At the ωB97M-V/SMD//B3LYP-D4 with no outer waters level, aqueous-phase [Ru(C2H2O2S)(H2O)4]+ (octahedral, doublet, ligand bound by 1 carboxyl O and 1 thiol S; ligand, in any protonation state: thioglycolate) shows a Ru–O(carboxy) WBI of 0.43, a Wiberg bond order from Ru to the ligand's thiol S of 1.1, a lowest Ru–O(H2O) WBI of 0.20 and a highest WBI among the Ru–H2O bonds of 0.34.